Calculated properties

compound, space group, method, remark, ΔHf [eV per atom], lab value
orthorhombic barium diiodide, -, optB88-vdW, doubtful: it includes the strain energy of another functional's geometry, -2.3, formation enthalpy = -602 kJ/mol (298 K)
NbWS2Te2, "P-6m2, No. 187", r2SCAN+rVV10, -, -0.6, -